Compound & Space group & Case & Theory & Remark & Result \\
\hline
amorphous InGaZnO4 & - & O atom (bonded to 1 In and 2 Zn at 1.90 to 2.05 Å), defect-free, quenched sample 3 & LAK on r²SCAN geometries & such values missed their lab check; a learned potential made the glass & ¹⁷O quadrupolar coupling constant C_Q 4.77 MHz \\
alpha-quartz SiO2 & P3221 & Ir on Si's site, charge +2, spin 1/2, about C2 symmetry, nucleus: O with 2 Si at 1.58 to 1.63 Å, 3.89 Å from the atom with the most spin, mean of 2 alike & r²SCAN on HSE06 geometries & - & eQV_zz/h at the ¹⁷O nucleus -5.27 MHz; site spin magnetisation (Voronoi-cell integration) 0.006 electrons \\